{"compound": "zircon (ZrSiO₄)", "system": "Mg_Zr", "method": "r2SCAN meta-GGA", "remark": "this charge state isn't settled", "shortest Mg–O separation, defect charge +1 [Å]": 1.87, "Mg off-site displacement, q = +1 [Å]": 0.38}
{"compound": "W(100) slab with a single Ge-for-W substitution at 4.6 Å depth", "method": "rev-vdW-DF2", "remark": "this method missed its lab check on pure metals", "reaction energy ΔE for host + Ge(s) → Ge-substituted host + W(s) [eV]": 1.50}
{"compound": "6-cation-layer rutile (P42/mnm) SnO₂(100) slab in vacuum", "system": "ε∥ = -2% (biaxial), no surface passivation", "method": "PBEsol on r2SCAN+rVV10 geometries", "remark": "not checked against measurements", "surface energy (mean of both faces, relative to the equally strained crystal) [J/m^2]": 1.2, "energy relative to the bulk rutile (P42/mnm) phase without strain [meV per cation]": 406.5, "energy of the equally strained crystal that it was cut from relative to the bulk rutile (P42/mnm) phase without strain [meV per cation]": 32.7, "abs(E_vac(top face) − E_vac(bottom face)) [eV]": 0.00}
{"compound": "amorphous WO₃ surface bearing 4.1 OH groups per square nanometer, a model of the native oxide on W metal", "system": "reaction O-H* + MoCp2H2 → O-MoH2(C5H5)* + CpH (MoCp2H2 = bis(cyclopentadienyl)dihydridomolybdenum), lateral cell area 1.46 nm², under 10 Pa of gas", "method": "transition-state theory on r2SCAN+rVV10", "remark": "this method missed its lab check on sticking probabilities; one patch of a glass that a learned potential made", "log10 of net reaction events per site per second at 150 °C, disregarding competing reactions": -3.5, "log10 of net reaction events per site per second at 250 °C, disregarding competing reactions": -1.2, "log10 of net reaction events per site per second at 350 °C, disregarding competing reactions": -0.3, "log10 of net reaction events per site per second at 450 °C, disregarding competing reactions": 0.2}
{"compound": "reaction MoH(NH2)Cp2* → Mo(NH2)Cp2* + H* on Mo/N-terminated β-Mo2N(001)", "method": "RPBE//rev-vdW-DF2", "remark": "this method puts whole depositions too far uphill", "reaction energy at infinite separation of the adsorbed species [eV]": 0.08}
{"compound": "monoclinic P21/c ZrO₂ with 6.25% cation-site Er doping and 1.56% of O sites vacant for charge compensation", "system": "film constrained in plane to the (001) net of the polar phase, biaxially strained by -2%, own lowest-energy orientation, alloy modeled by one Zr₃₀Er₂O₆₃ SQS", "method": "r2SCAN+rVV10", "calculated density [g/cm³]": 6.158, "effective polar phonon frequency [1/cm]": 365}
{"compound": "wurtzite GaN with 8.33% Ca and 8.33% Zr on the cation sublattice", "system": "fully relaxed, one Ga₄₀Ca₄Zr₄N₄₈ SQS, uniform switching through the layered hexagonal (P6_3/mmc) structure", "method": "DFT (PBEsol)", "remark": "not checked against measurements", "activation barrier for ferroelectric switching [meV per formula unit]": 316.0, "relative energy of the reversed state (initial state = 0, dopants not redistributed) [meV per formula unit]": 12.4, "spontaneous polarisation along c, taken as half the switched charge [μC cm⁻²]": 122.9}
{"compound": "CH₂C* dissociation to CH₂* + C* over the Si-terminated C54-TiSi₂(111) slab", "method": "rev-vdW-DF2", "remark": "not checked against measurements; the surface itself rearranges", "reaction energy at infinite separation of the adsorbed species [eV]": 0.05}
{"compound": "gaseous CoCp(N2)", "system": "name: (cyclopentadienyl)(dinitrogen)cobalt", "method": "B2GP-PLYP-D3(BJ)//ωB97X-D3(BJ)", "vertical ionization energy [eV]": 7.49}
{"compound": "Hf(NMe2)4 adsorbed on bare RuO2(110)", "system": "coverage 0.85 per nm², reacted: its Hf on 3 O and 1 Ru, 2 of its N on 1 Ru, rearranged, and in the adsorbate 1 N-N bond formed", "method": "r2SCAN+rVV10", "remark": "this method missed its lab check; the slab's magnetism is unchecked; the slab's magnetism is probably much exaggerated; other products may be lower", "adsorption energy with surface reaction, referenced to the gas-phase molecule (exothermic negative) [eV]": -5.03}
{"compound": "zinc-blende GaP", "space_group": "F-43m", "system": "interstitial H, charge 0, spin 1/2, about C3v symmetry, nucleus: Ga with 4 P at 2.37 to 2.63 Å, with the most spin", "method": "r2SCAN on HSE06 geometries", "remark": "this charge is never the stable one; the isotropic part lacks core polarization; in a test radical the isotropic part was over 25% off the all-electron value", "A_iso(⁶⁹Ga) [MHz]": 1342, "axial hyperfine coupling constant b of ⁶⁹Ga (with A∥ = a + 2b) [MHz]": 65.4}
{"compound": "the gas-phase dissociation GeClBr3 → GeBr3 + Cl", "method": "ωB97M-V//ωB97X-D3(BJ)", "remark": "not checked against measurements", "ΔE_diss(0 K) [eV]": 3.64}
{"compound": "NbOCl₂⁻ formation by gas-phase elimination of atomic Cl from NbOCl₃⁻", "method": "ωB97M-V//ωB97X-D3(BJ)", "remark": "not checked against measurements; a ground state's spin is unsure", "energy of dissociation at 0 K [eV]": 4.57}
{"compound": "clean ZrN(100) surface", "system": "surface Zr atom (bonded to 5 N; 0.1 Å below the surface's top heavy atom; one of 13 alike)", "method": "r2SCAN on r2SCAN+rVV10 geometries", "net Bader charge of the zirconium atom in the ground state [e]": 1.98, "atoms-in-molecules (AIM) charge on Zr with the core vacancy present and its charge counted [e]": 1.60}
{"compound": "copper (Cu)", "space_group": "Fm3̄m, no. 225", "system": "pair of substitutional molybdenum (replacing copper) and interstitial boron atoms, 108-site supercell, pair separation 2.29 Å, 3 common host neighbors, B coordinated by 6 Cu", "method": "r2SCAN meta-GGA", "minimum B-Cu distance [Å]": 1.93}
{"compound": "gas-phase dissociation Hmmp⁺ → CH3OCHC(CH3)2OH⁺ + H", "system": "parent molecule: 1-methoxy-2-methyl-2-propanol", "method": "ωB97M-V//ωB97X-D3(BJ)", "remark": "not checked against measurements", "energy of dissociation at 0 K [eV]": 1.60}
{"compound": "α-AlF3(01-12) at its fivefold site", "system": "reaction Al(CH3)* + F* + Al(CH3)3(g) → Al(CH3)2* + AlF(CH3)2(g) at a top Al atom (originally bonded to 5 F), 1.92 nm² cell", "method": "r2SCAN+rVV10", "remark": "not checked against measurements; a state may be metastable", "reaction energy of the ligand uptake step [eV]": 1.10}
{"compound": "α-cristobalite SiO₂ (101) with a trimethylsiloxy grafting density of 2.4 nm⁻² and a surface OH density of 2.4 nm⁻²", "system": "C atom (in C5H2F6O2; bonded to O and 2 C, and to C of the surface) of reacted hexafluoroacetylacetone (enol) (turned into C6H5F6O2 (with CH3 from the slab, on Si)), θ = 0.61 nm⁻²", "method": "HSE06 ΔSCF on r2SCAN+rVV10 geometries", "remark": "its lab check passed, but had no case like this; one of several forms of this termination; other products may be lower", "C 1s core ionization energy (relative to the vacuum level of the surface with no adsorbate, calibrated using one experimental peak) [eV]": 292.53}
{"compound": "gaseous [SrCl2]2", "method": "PBE0-D3(BJ)", "μ [D]": 12.46, "highest occupied molecular orbital (HOMO) energy [eV]": -7.27, "theoretical HOMO-LUMO separation [eV]": 5.12, "zero-point energy (ZPE) [kJ/mol]": 11.3, "standard-state entropy at 298 K [J/(mol K)]": 438, "harmonic wavenumber of the most intense infrared absorption [1/cm]": 247}
{"compound": "the gas-phase dissociative electron attachment e⁻ + nPrSH → C2H5 + CH2SH⁻", "system": "parent molecule: 1-propanethiol", "method": "PBE0-D3(BJ)//ωB97X-D3(BJ)", "remark": "not checked against measurements", "0 K thermochemical limit for the reaction [eV]": 2.91}
{"compound": "tantalum metal (Ta)", "space_group": "Im3̄m, no. 229", "system": "substrate-free layer, 1.17 nm thick, parallel to the (110) plane, 5 atomic planes, ordered array of 6.5 O adatoms per nm² on the upper surface, at 300 K, current flow in the [11̄1̄] direction", "method": "PBEsol + non-self-consistent spin-orbit coupling on rescaled r2SCAN geometries", "remark": "not checked against measurements", "ballistic electrical conductance per unit transverse length [G₀/nm]": 15.1, "area-specific ballistic conductance G_bal/A [×10¹⁵ S/m²]": 1.01, "ballistic conductance per unit area normalised by its bulk value": 0.557, "(σ/τ)/(σ/τ)_bulk at equal constant τ": 0.306, "ballistic conductance relative to the clean film along the same crystal direction": 0.761}
{"compound": "surface reaction MoO₂Cl₂* + H* → MoO₂Cl* + HCl* on the Si-terminated Mo₅Si₃(110) surface", "method": "optB88-vdW//rev-vdW-DF2", "remark": "the same calculation in rev-vdW-DF2 missed its lab check", "Ea relative to separately adsorbed reactants [eV]": 1.54}
{"compound": "Ru(0001) (clean surface)", "system": "reaction SiMe2(nOct)(NMe2) → SiMe2(nOct)* + NMe2* (SiMe2(nOct)(NMe2) = (dimethylamino)dimethyl(octyl)silane), simulation cell cross-section 1.57 nm²", "method": "r2SCAN+rVV10", "remark": "not checked against measurements", "reaction energy from the separated reactants to the adsorbed products, with the surface annealed [eV]": -2.94}
{"compound": "amorphous Al₂O₃ surface with an F coverage of 7.2 nm⁻²", "system": "reaction Al* + 3 F* + PMe3(g) → Al vacancy + AlF3(PMe3)(g) at a top Al atom (originally bonded to 2 O and 2 F), 1.11 nm^2 surface supercell", "method": "r2SCAN+rVV10", "remark": "not checked against measurements; one patch of a glass that a learned potential made; the surface is metastable, as it has a lower form", "overall energy of reaction per atom etched [eV]": 1.64}
{"compound": "isolated system of one neutral yttrium atom and one neutral antimony atom", "system": "lowest electronic state found, head-on collision, vs. center-of-mass energy", "method": "scalar-relativistic Hartree-Fock", "remark": "not checked against measurements", "apsis of the collision at 1000 eV [Å]": 0.701, "apsis of the collision at 3000 eV [Å]": 0.4935}
{"compound": "an O vacancy in amorphous In-Ga oxide (In:Ga = 1:2)", "system": "180-atom sample no. 8", "method": "HSE06 (relaxed in HSE06) + transition-state theory with r2SCAN prefactors", "remark": "a learned potential made the glass; not checked against measurements; corrected for the glass's own relaxation; a lower path may be missing", "activation energy for defect diffusion (charge +2, 100–400 °C) [eV]": 2.08, "log₁₀(D₀ / cm² s⁻¹) for charge state +2, 100–400 °C": 0.1}
{"compound": "amorphous 10:1:1 indium-gallium-zinc oxide", "system": "O atom (bonded to 3 In; to 3 In and 1 Zn without the defect; 3.06 Å from the defect) at interstitial H (charge +1; as a hydroxyl; nearest metals In at 2.6 Å, In at 2.6 Å, In at 3.0 Å, In at 3.1 Å and In at 3.2 Å)", "method": "HSE06 on r2SCAN geometries", "remark": "such values missed their lab check; a learned potential made the glass; includes a lasting rearrangement of the glass", "¹⁷O quadrupole coupling constant (C_Q) [MHz]": 3.06}
{"compound": "MoO(OH)I₂* → MoOI₂* + OH* on Mo(111)", "method": "harmonic transition-state theory on rev-vdW-DF2", "remark": "this method missed its lab check on barriers; the barrier may be far too high, as the path may not begin at the reactant's lowest pose; only an estimate, as no saddle converged", "decadic logarithm of the forward rate coefficient in s⁻¹ at 200 °C": 2.5, "decadic logarithm of the forward rate coefficient in s⁻¹ at 300 °C": 4.3, "decadic logarithm of the forward rate coefficient in s⁻¹ at 400 °C": 5.6}
{"compound": "Ca2MgPd2", "space_group": "Immm", "system": "r2SCAN structure, axes a < b < c", "method": "r2SCAN + Boltzmann transport with a constant mean free path", "remark": "not checked against measurements", "orbital magnetoresistance with the field perpendicular to the current (three-axis average, field × mean free path = 100 T nm) [%]": 1.4, "orbital magnetoresistance with the field perpendicular to the current (three-axis average, field × mean free path = 1000 T nm) [%]": 33, "longitudinal Lorentz-force magnetoresistance Δρ/ρ0 (three-axis mean, B × mean free path = 100 T nm) [%]": 0.76, "longitudinal Lorentz-force magnetoresistance Δρ/ρ0 (three-axis mean, B × mean free path = 1000 T nm) [%]": 15}
{"compound": "gas-phase dissociative ionization e⁻ + Mo(NtBu)2(NH2) → Mo(NtBu)(NH2)⁺ + NtBu + 2 e⁻", "method": "B2GP-PLYP-D3(BJ)//ωB97X-D3(BJ)", "remark": "not checked against measurements; spin-contaminated", "0 K thermochemical limit for the reaction [eV]": 11.78}
{"compound": "Y-substituted wurtzite GaN (8.33% cation-site substitution)", "system": "(0001) film, εxx = εyy = +1%, single SQS cell (Ga₄₄Y₄N₄₈)", "method": "r2SCAN+rVV10", "calculated density [g/cm³]": 5.934, "effective frequency of polar phonons polarized perpendicular to c [1/cm]": 522, "c-axis effective polar phonon wavenumber [1/cm]": 484}
{"compound": "substitutional hydrogen on an oxygen site, H_O, in amorphous indium gallium zinc oxide (In:Ga:Zn = 2:3:1)", "system": "q = 0, H–Ga = 1.65 Å, H–In = 2.29 Å, nearest O at 2.63 Å from H", "method": "r2SCAN meta-GGA", "remark": "a learned potential made the glass", "H Bader charge [e]": -0.48}